Simulation summary

Crystal	Case	Theory	Remark	Transition-state energy relative to that on the clean surface, both referenced to the gas phase [eV]
reaction RuCp2* → Ru(cyclo[CCHCHCHCH])(Cp)* + H* on Ru(0001) precovered with 7.5 NH per nm²	1.59 nm² cell	r2SCAN+rVV10//rev-vdW-DF2	the same calculation in rev-vdW-DF2 missed its lab check on clean surfaces' barriers; it binds differently on the clean surface	0.57
HI(ads) → H(ads) + I(ads) on Mo(110) at 10.7 nm⁻² O precoverage	1.12 nm² cell	rev-vdW-DF2	this method missed its lab check on clean surfaces' barriers; the layer has a lower arrangement that the search missed; the saddle is mainly another motion than the bond's breaking; the clean surface's value is doubtful	0.35